Calculated properties

PBEsol on r2SCAN+rVV10 geometries gives an isolated slab with 5 metal-atom layers built from bulk P21/c ZrO2 in the (-111) orientation (+1.5% equibiaxial strain, adsorbate-free) (remark: not checked against measurements) a surface energy (mean of both faces, relative to the equally strained crystal) of 1.1 J m⁻², an energy difference ΔE relative to the undeformed monoclinic (P21/c) bulk crystal of 349.3 meV per cation, a parent-crystal energy at the film's strain, referenced to the bulk monoclinic P21/c phase at zero strain of 23.9 meV per cation and an absolute vacuum-level difference between the two surfaces of 0.00 eV.

r2SCAN on r2SCAN+rVV10 geometries gives a substrate-free HfO2 film 6 cation layers thick, cut parallel to the (001) plane of the non-polar Pbcn crystal (indexed with a = 4.9 Å, b = 5.7 Å, c = 5.2 Å, coverage of 2 H2O per 28 Å² on each surface) (remark: the same calculation in r2SCAN+rVV10 missed its lab check) a surface energy (mean of both faces, relative to the crystal and free H2O at 0 K) of -0.2 J m⁻² and a ΔE per adsorbed H2O with respect to the clean film (negative when adsorption is favored) of -1.784 eV.

r2SCAN on r2SCAN+rVV10 geometries gives an unsupported 6-cation-layer Hf0.5Zr0.5O2 (100) slab cleaved from the antipolar Pbca phase (indices in the a, b, c = 10.0, 5.2, 5.1 Å setting, Hf/Zr alternating plane by plane, after adsorption of 1 H2O per side per 27 Å² cell) (remark: the same calculation in r2SCAN+rVV10 missed its lab check) a surface energy (mean of both faces, relative to the crystal and free H2O at 0 K) of 0.8 J m⁻² and a ΔE per adsorbed H2O with respect to the clean film (negative when adsorption is favored) of -1.889 eV.